Calculated properties

Crystal  Case  Method  Remark  Upper cutoff frequency for 50% of the cumulative phonon thermal conductivity [THz]  Phonon mean-free-path threshold below which 50% of heat conduction occurs [nm]
3C-SiC  substitutional Ir on the Si site, BTE-RTA, T = 300 K, q = +1, n_def = 1e20 cm⁻³, carrier-phonon scattering not included  HSE06 (partly with r2SCAN force constants) + T-matrix and Boltzmann transport  the same calculation in r2SCAN missed its lab check on dopants that give free carriers; the defect's scattering is probably a little low; from a small supercell, whose images affect the defect strongly  6.6  90